Computed values

S at the coincidence-site interface formed by Ru(0001) and wurtzite-type AlN(000-1) with N termination, one impurity atom per 0.76 nm², near-coincidence match of 4:3 surface cells, in-plane rotation 30°, misfit accommodated by straining AlN 0.5% and 0.5% | r²SCAN (remark: this method missed its lab check; an idealized interface, with no sites tried inside the AlN) | Rice-Wang change in the work of separation per solute atom (negative if embrittling) (solute on the Ru fracture surface): -2.41 eV | change in the work of separation per area (solute on the Ru fracture surface): -0.51 J/m²
Si3H8* dissociation to SiH3SiH2* and SiH3* on the Si-terminated CoSi2(111) surface at a precoverage of 9.0 Cl nm⁻², 1.12 nm² of surface per periodic cell | RPBE//rev-vdW-DF2 (remark: the surface itself rearranges; may include a further rebuilding of the surface; only an estimate, as no saddle converged; it binds differently on the clean surface; the top lies below the separated reactants or products) | energy of the transition state less that on the clean surface, both relative to the gas: 1.80 eV